First-principles data

| crystal | space group | method | result | experiment |
|---|---|---|---|---|
| Li₃Rh₂Zn | Fddd | DFT (r2SCAN) | states at the Fermi level 0.38 per eV per atom | - |
| Pd₁₂PtAg₃ | P4/mmm | DFT (r2SCAN) | mean Bader basin volume (Pd) 15.3 Å³; mean Bader basin volume (Pt) 16.9 Å³; mean Bader basin volume (Ag) 14.9 Å³ | - |
| MnCo3Ga2 | Cmmm | DFT (r2SCAN) | log moment slope with log volume 1.10; hydrostatic bulk modulus 169 GPa | - |
| Ag2MgCl5 | C2/m | r²SCAN+rVV10 | net magnetic moment 0.00 μB per atom | - |
| ZrNb₂Si₂ | P4/mbm | DFT (r2SCAN) | nearest neighbours (Si–Si) 2.42 Å; nearest neighbours (Nb–Si) 2.66 Å; nearest neighbours (Zr–Si) 2.73 Å | - |
| Mg₂Pd₄Ag₃ | C2/m | DFT (r2SCAN) | plasma frequency 5.79 eV; rms Fermi velocity 8.68 ×10⁵ m/s; resistivity times mean free path 13.6 ×10⁻¹⁶ Ω m²; lowest plasma frequency 5.09 eV; highest plasma frequency 6.54 eV; resistivity times mean free path along best axis 11.3 ×10⁻¹⁶ Ω m² | - |
| AuBe5-type HfNi₅ | - | DFT (r2SCAN) | nearest neighbours (Ni–Ni) 2.31 Å; nearest neighbours (Hf–Ni) 2.75 Å | - |
| PtTi₂Te₆ | P3̄1m | hybrid DFT (HSE06) | computed band gap 0.00 eV | - |
| MnIrBr₆ | P3̄1m | r²SCAN+U+rVV10 | interband ε2 (3 eV) 2.0; interband ε2 (5 eV) 3.0 | - |
| Sr₆Pd₅O₁₅ | C2 | DFT (r2SCAN) | hole mass (along a) 30 m_e; hole mass (along b) 41 m_e | - |
| Ag₄GeTe₃ | Cc | r²SCAN+rVV10 | volume 25.7 Å³ per atom | - |
| Sr₂Pd₅As₄ | Fmmm | DFT (r2SCAN) | permittivity at 633 nm (ε1) -0.57; permittivity at 633 nm (ε2) 14 | - |
| YPdAuZn | R3m | DFT (r2SCAN) | field gradient Vzz (Y) -4.54 ×10²¹ V/m²; field gradient's asymmetry (Y) 0.00; field gradient Vzz (Pd) 8.46 ×10²¹ V/m²; field gradient's asymmetry (Pd) 0.00; quadrupole coupling size (Pd) 135 MHz; highest NQR line (Pd) 40.5 MHz | - |
| Cu₂SiS₃ | Fdd2 | r²SCAN+SOC | valence spin splitting 0.00 meV; valence spin splitting coefficient α 0.06 eV Å; conduction spin splitting 0.00 meV | - |
| Ca₂SnBi₄ | I4/mmm | r²SCAN+rVV10 | electrons per atom (filled shells, Sn 5s) 1.8; band centre from the Fermi level (filled shells, Sn 5s) -6.90 eV; electrons per atom (filled shells, Sn 5p) 2.6; band centre from the Fermi level (filled shells, Sn 5p) -3.00 eV; electrons per atom (filled shells, Bi 6s) 1.9; band centre from the Fermi level (filled shells, Bi 6s) -10.89 eV | - |
| MnF₃ | P1̄ | hybrid DFT (HSE06) | sizes of the largest moments within atomic spheres (Mn) 3.31 μB | MnF3 (monoclinic, C2/c): ordered moment = 4 μB (for Mn, neutron diffraction) |